1. Ag2 Ba1 S3 Se1 V1 (space group P1, triclinic): r2SCAN (remark: doubtful: it includes the strain energy of another functional's geometry) energy of mixing from BaAg2VS4 and BaAg2VSe4 in the I222 structure 2.020 meV/atom